DFT results

A sheet of W2SeTe3 in P2/m (4 layers) was studied in rVV10, where its VBM depth below vacuum equals 4.57 eV.

Within HSE06, the (110) Ir4 Ru1 surface in I4/m (4.3-Å-thick slab) is found to have an average DOS within approximately ±0.2 eV of the Fermi level of 1.138 states/eV per atom.

the (110) Mo2 Nb1 W3 surface in P4/mmm (8.9-Å-thick slab) was studied in PBEsol, where its average DOS within approximately ±0.2 eV of the Fermi level equals 0.686 states/eV per atom.

Al3 La2 Pt1 in R-3m was studied in HSE06, where its average DOS within approximately ±0.4 eV of the Fermi level equals 0.470 states/eV per atom.

the (001) Mn1 Sb1 Te1 surface in P21/c (5.9-Å-thick slab) was studied in WC (remark: doubtful: it includes the strain energy of another functional's geometry), where its surface formation energy equals 0.49 J m-2.

Within HSE03, K2Al2O3F2 in C2/m is found to have a calculated largest energy gap near the Fermi level of 5.473 eV and a calculated highest occupied to lowest unoccupied eigenvalue gap of 5.473 eV.

Pb substituting for V in CaV2O6 in C2/m (1 in 6) was studied in PBEsol+U, where its calculated largest energy gap near the Fermi level equals 2.188 eV and its calculated highest occupied to lowest unoccupied eigenvalue gap equals 0.259 eV.

Ge substituting for S (site 4 of 5) in ZnS in Cm (1 in 20) was studied in LDA, where its calculated highest occupied to lowest unoccupied eigenvalue gap equals 0.000 eV.